Simulation summary

When SiF(CH3)2 adsorbed on Mo(110) is calculated with rev-vdW-DF2, the nearest-neighbour C_ads–Mo_surf distance is 2.67 Å, the nearest-neighbour H_ads–Mo_surf distance is 2.17 Å, the nearest-neighbour Si_ads–Mo_surf distance is 2.57 Å, the nearest-neighbour F_ads–Mo_surf distance is 2.35 Å, the longest carbon-silicon bond length in the adsorbate is 1.91 Å and the Si–F bond length in the adsorbate is 1.72 Å.